Computed values

According to scalar-relativistic PBE0, the isolated neutral Tc–Ta diatomic system (lowest electronic state found, relative to the separate atoms) (remark: not checked against measurements) has an interaction energy (0.35 Å apart) of 10465.2 eV, an interaction energy (0.4 Å apart) of 7160.3 eV, an interaction energy (0.45 Å apart) of 4999.9 eV, an interaction energy (0.5 Å apart) of 3509.8 eV, an interaction energy (0.6 Å apart) of 1850.5 eV and an interaction energy (0.7 Å apart) of 1049.7 eV.